Computed values

Cu substituting for Ir at the coincidence interface of IrAl(110) with O-terminated α-quartz SiO2(0001), one solute atom per 1.27 nm², matched at 10:6 surface cells, rotated by 0°, SiO2 strained by 1.4% and -0.6%
functional: DFT-r2SCAN
remark: not checked against measurements; an idealized interface, with no sites tried inside the SiO2; the partner has distorted; the host has moments that may be an artifact
segregation energy from a substitutional site in bulk IrAl (negative if bound) (most stable site): -2.13 eV

manganese on Ir sites in the IrAl(110) / Ta-terminated WC-type TaN(0001) coincidence interface, one solute atom per 1.14 nm², matched at 9:16 surface cells, rotated by 5.9°, TaN strained by -0.4% and -4.2%
functional: DFT-r2SCAN
remark: not checked against measurements; an idealized interface, with no sites tried inside the TaN
segregation energy from a substitutional site in bulk IrAl (negative if bound) (most stable site): 0.45 eV